Calculated properties

r2SCAN (Freysoldt) run on fourfold-coordinated vacancy adjacent to one Mg dopant in polar HfO2 at Δμ(O) = −3 eV (remark: Fermi level 2 eV below the conduction edge) finished: E^f = 2.56 eV
r2SCAN+rVV10 run on Ti3Rh2In3 (#189), (10-10) face finished: electron work function = 4.34 eV